Simulation summary

crystal  space group  theory  remark  formation energy referenced to the I-42d phases of CuAlSe2 and CuAlS2 [meV atom⁻¹]
Al2Cu2S3Se  C2  rev-vdW-DF2  doubtful: it includes the strain energy of another functional's geometry  5.370